Simulation summary

HSE06 predicts that the (110) surface of NiZnAl4 in I41/amd (4.1 Å film) has a calculated bandgap of 0.0 eV.
r2SCAN+rVV10+SOC gives substitutional Pb on the Si site (site 2 of 2) in monoclinic silicon(IV) selenide in P2_1/c, no. 14 (1 in 8) a substitution energy of 1.4 eV.
r2SCAN predicts that tetragonal LaRu2Sb2 in P4/nmm, no. 129 has an a of 4.570 Å and a c of 10.36 Å.
rVV10 predicts that a neutral Te vacancy (site 3 of 4) in InBi4Te7 in P-3m1 (36-atom cell, from the pure elements) has a ΔEf of 1.6 eV.
HSE06 predicts that tetragonal Zr5Fe4Co(1 1 0) in P4/mmm, no. 123 (4.4 Å film) has a net magnetization of 0.5 μB per atom.
r2SCAN+rVV10 gives a two-dimensional crystal of monoclinic IrNiSe4 in C2/m, no. 12 (2 layers) a density of electronic states g(E) within roughly 0.2 eV on either side of the Fermi level of 0.560 states/eV per atom.
HSEsol gives orthorhombic CaPtAl(1 0 0) in Pnma, no. 62 (10.6 Å film) a calculated bandgap of 0.0 eV.
r2SCAN gives substitutional Si on the Ga site (site 1 of 2) in orthorhombic Sr2AgGa3 in Fmmm, no. 69 (1 in 18) an a of 8.701 Å, a unit-cell edge length b of 9.044 Å, a c of 15.60 Å, an average of the 3 shortest interatomic distances from the doping site of 2.524 Å and a change in average atomic volume of -0.410 %.
PET-OMAD-S (machine-learned potential) gives substitutional In on the Y site (next to 2 B and 4 Se) in tetragonal Y5BSe4 in I4/m, no. 87 (1 in 15) a substitution energy of 3.6 eV.
r2SCAN+D3(BJ)-ATM gives a neutral vacancy on the Al sublattice (site 4 of 7) in monoclinic Al7P4As3 in Cm, no. 8 (42-atom cell, from the pure elements) (remark: doubtful: it includes the strain energy of another functional's geometry) a ΔEf of 5.5 eV.
PBEsol predicts that the (010) surface of HfNbTi2C4 in Cm (4.7 Å film) has a density of electronic states g(E) within roughly 0.2 eV on either side of the Fermi level of 0.467 states/eV per atom.
HSE12s gives hexagonal CePd2In in P6_3/mmc, no. 194 (remark: doubtful: the run may have ended in a false, metastable or unconverged electronic or spin state) a net magnetization of 0.2 μB per atom.
r2SCAN predicts that monoclinic Pt16Au2Ag9 in Cm, no. 8 (middle pair) has a shortest Au–Au distance of 3.892 Å.
rev-vdW-DF2 gives a neutral vacancy on the Y sublattice in rhombohedral Y2Rh3Cu in R-3m, no. 166 (24-atom cell, from the pure elements) (remark: doubtful: it includes the strain energy of another functional's geometry) a ΔEf of 2.4 eV.
LDA gives substitutional O on the S site (site 2 of 3) in monoclinic Sc6SeS5 in C2/m, no. 12 (1 in 20) (remark: doubtful: it includes the strain energy of another functional's geometry) a substitution energy of -0.9 eV.
HSEsol predicts that a (110)-oriented film of ordered CoGa0.5Al0.5 (about 8 Å thick, with In for the outermost Al) has a workfunction of 4.7 eV.